Computed values

Hf4AuSnN2 (P-6m2), neutral Hf-on-Sn antisite, 32-atom cell
functional: r2SCAN
mean outward shift of the defect site's first shell of neighbours: 0.013 Å
largest shift of a host atom: 0.050 Å

HfNi4P2 (P42/mnm), neutral P-on-Ni antisite, 28-atom cell
functional: r2SCAN
mean outward shift of the defect site's first shell of neighbours: -0.023 Å
largest shift of a host atom: 0.425 Å

K2B2Se7 (P-1, no. 2), point defect Se_B^0, 44-atom cell
functional: r2SCAN
mean outward shift of the defect site's first shell of neighbours: 0.553 Å
largest shift of a host atom: 0.820 Å

NaLa2NbO6 (R3, no. 146), point defect Nb_La^0 (site 2 of 2), 30-atom cell
functional: HSE06
mean outward shift of the defect site's first shell of neighbours: -0.288 Å
largest shift of a host atom: 0.672 Å

SrPd2Zn (C2/m, no. 12), point defect Pd_Sr^0 (20-fold site), 36-atom cell
functional: r2SCAN
mean outward shift of the defect site's first shell of neighbours: -0.089 Å
largest shift of a host atom: 0.403 Å

K2H6CoP2O8 (C2/m, no. 12), point defect V_H^0 (next to 1 O), 38-atom cell
functional: r2SCAN
mean outward shift of the defect site's first shell of neighbours: 0.200 Å
largest shift of a host atom: 0.781 Å

BaTiNiP2 (I-4m2, no. 119), point defect Ti_Ni^0, 25-atom cell
functional: r2SCAN
mean outward shift of the defect site's first shell of neighbours: 0.099 Å
largest shift of a host atom: 0.102 Å

FeGe3 (P-1, no. 2), point defect V_Ge^0 (site 2 of 3), 32-atom cell
functional: r2SCAN
remark: doubtful
mean outward shift of the defect site's first shell of neighbours: 0.140 Å
largest shift of a host atom: 0.321 Å

Sr3GaO (Pm-3m), neutral Sr-on-Ga antisite, 40-atom cell
functional: r2SCAN
mean outward shift of the defect site's first shell of neighbours: 0.222 Å
largest shift of a host atom: 0.222 Å

Mg2Pt3Si (R-3m), neutral Mg vacancy, 24-atom cell
functional: r2SCAN
mean outward shift of the defect site's first shell of neighbours: -0.051 Å
largest shift of a host atom: 0.548 Å

Rb4MnBr6 (R-3c), neutral Rb vacancy (6-fold site), 44-atom cell
functional: r2SCAN
mean outward shift of the defect site's first shell of neighbours: -0.005 Å
largest shift of a host atom: 0.145 Å

Au6Cu3Ga2 (P-1, no. 2), point defect V_Au^0 (next to 6 Au, 4 Cu and 2 Ga), 33-atom cell
functional: r2SCAN
mean outward shift of the defect site's first shell of neighbours: -0.193 Å
largest shift of a host atom: 1.499 Å

L21 HfCu2Al, point defect V_Cu^0, 32-atom cell
functional: r2SCAN
mean outward shift of the defect site's first shell of neighbours: -0.088 Å
largest shift of a host atom: 0.201 Å

TiFe4Au (F-43m, no. 216), point defect V_Ti^0, 24-atom cell
functional: PBEsol
remark: doubtful
mean outward shift of the defect site's first shell of neighbours: -0.009 Å
largest shift of a host atom: 0.042 Å

zirconium disulfide (ZrS2) (C2/m, no. 12), point defect S_Zr^0 (site 2 of 2), 36-atom cell
functional: r2SCAN
mean outward shift of the defect site's first shell of neighbours: -0.025 Å
largest shift of a host atom: 0.233 Å

BaGa2SiSe6 (P1, no. 1), point defect V_Se^0 (site 4 of 6), 30-atom cell
functional: r2SCAN
mean outward shift of the defect site's first shell of neighbours: -0.440 Å
largest shift of a host atom: 0.688 Å